First-principles data

Crystal, System, Functional, Remark, Result
amorphous HfO2 with 6.7 OH per nm², "reaction Ge2H6 → Ge2H5* + H* (with the H going to the surface's O), 1.19 nm² cell, gas at 10 Pa", transition-state theory on ωB97M-V//r2SCAN+rVV10, r2SCAN+rVV10 missed its lab check on sticking probabilities; one patch of a glass that a learned potential made; other bonds change too; with estimated vibrations, log10(k/s⁻¹) from the adsorbed state at 250 °C 3.4
TiN(100) (clean surface), "reaction [C8H17S]* + Ru(EtCp)2 → EtCp* + [C8H17S]Ru(EtCp) (Ru(EtCp)2 = bis(ethylcyclopentadienyl)ruthenium) at a full inhibitor layer of 1-octanethiol (bound by OctSH → C8H17S* + ½ H2; 5.6 per nm²), 1.78 nm² cell, gas at 10 Pa", transition-state theory on optB88-vdW//r2SCAN+rVV10, "not checked against measurements; from a constrained structure, not a true saddle; its electronic state is in doubt; with estimated vibrations", log10(k/s⁻¹) from the adsorbed state at 250 °C -114.5
bare Cu(100), "reaction MoCl5 → MoCl4* + Cl* at a full inhibitor layer of (dimethylamino)trimethylsilane (bound by SiMe3(NMe2) → SiC5H14N* + ½ H2; 2.0 per nm²), 1.01 nm² cell, gas at 10 Pa", transition-state theory on optB88-vdW//r2SCAN+rVV10, "not checked against measurements; an unconfirmed saddle; the adsorbed precursor is ionized, so this holds only at about one per cell; with estimated vibrations", log10(k/s⁻¹) from the adsorbed state at 400 °C 12.6
adsorbate-free amorphous Al2O3, "reaction Ru(EtCp)2 → Ru(EtCp)* + EtCp* (Ru(EtCp)2 = bis(ethylcyclopentadienyl)ruthenium) at a full inhibitor layer of aniline (bound by aniline → C6H6N* + H*; 2.7 per nm²), less one molecule per cell,, 1.11 nm² cell, gas at 10 Pa", transition-state theory on HSE06-D3(BJ)//r2SCAN+rVV10, not checked against measurements; an unconfirmed saddle; crowded by its periodic images; one patch of a glass that a learned potential made; with estimated vibrations, log10(k/s⁻¹) from the adsorbed state at 250 °C -27.0